First-principles data

Ta4C5 [I4/m] by mBEEF → calculated band gap 0.0 eV
MgLa2SnO6 [R-3] by optB88-vdW → calculated band gap 4.3 eV
HfPd5Cu2 [I4/mmm] by GGA-PBEsol → calculated band gap 0.0 eV
Hf2TiMoC2N2 [C2] by MS-PBEl → calculated band gap 0.0 eV
BaSrYTaO6 [I-4] by r²SCAN → calculated band gap 4.3 eV
Cs2MgBr4 [I4/mmm] by revPBE0 → calculated band gap 5.6 eV
CaLaCuGa(110) surface [F-43m], 12.8 Å film by HSE12s → calculated band gap 0.0 eV
KZnP [P63/mmc], (11-20) surface, 10.1 Å film by HISS → calculated band gap 2.2 eV
LaAgSeTe [R-3m] by HISS → calculated band gap 2.5 eV
La4AgZn2Al [C2/m] by HSE → calculated band gap 0.0 eV
Zr2S(11-20) surface [P-3m1], 14.1 Å film by HSE → calculated band gap 0.0 eV
BiF3(0001) surface [P-3c1], 10.7 Å film by GGA-PBEsol → calculated band gap 4.7 eV
Ru3Pt5Al8 [Pm-3m] by HSE → calculated band gap 0.0 eV
TiCrC [R3m] by HSE → calculated band gap 0.0 eV
SrFeN2, film with its surfaces parallel to the (110) planes, about 9 Å thick (on the ordered crystal's own axes), with As for the outermost N by GGA-PBEsol → calculated band gap 0.0 eV
MgAg3Ga3, film with its surfaces parallel to the (10-11) planes, about 13 Å thick (on the ordered crystal's own axes) by GGA-PBEsol → calculated band gap 0.0 eV
Sr2HgAsSb(010) surface [Cmc21], 16.7 Å film by HSE → calculated band gap 0.7 eV
ScZrNi2(110) surface [Fm-3m], 4.5 Å film by GAM → calculated band gap 0.0 eV
Hf2Pt2S3Se5 [Cm], free-standing 2D crystal, 1 layer by r2SCAN+D3(BJ) → calculated band gap 0.8 eV
elpasolite K2NaCrF6(110) surface, 8.8 Å film by HSE → calculated band gap 5.1 eV
Ba2CdSb2 [Cmc21] by GGA-PBEsol → calculated band gap 0.5 eV
Fe2PtNi4(010) surface [Cm], 5.1 Å film by HSE → calculated band gap 0.0 eV
Co3NiCu2(11-20) surface [P-6m2], 3.7 Å film by HSE → calculated band gap 0.0 eV
CaNiGa2(001) surface [Cmcm], 6.9 Å film by HSE → calculated band gap 0.0 eV
RbSrCl2Br [P4/mbm] by GGA-PBEsol → calculated band gap 4.6 eV
Co8Al [I4/mmm], (001) surface, 7.0 Å film by GGA-PBEsol → calculated band gap 0.0 eV
In2PAs [Pmn21], (100) surface, 10.6 Å film by HISS → calculated band gap 1.8 eV
Ca3PdCu [P21/m] by r²SCAN → calculated band gap 0.0 eV
Ba2SeTe [R-3m] by vdW-DF3-opt2 → calculated band gap 1.6 eV
Lu2SiGeO7 [Cm] by GGA-PBEsol → calculated band gap 4.2 eV
CaMgY2, film with its surfaces parallel to the (110) planes, about 8 Å thick (on the ordered crystal's own axes), with Ba for the outermost Ca by HSE → calculated band gap 0.0 eV
Mg2HgZnTe4 [P3m1], (11-20) surface, 11.2 Å film by AM05 → calculated band gap 1.7 eV